Calculations on Cs2SrF4 in I4/mmm (+0.5% biaxial strain in the (001) plane) with r2SCAN+rVV10+SOC yield a strain energy per atom of 0.285 meV atom⁻¹ and a ⟨σ∥⟩ (tension positive) of 0.389 GPa.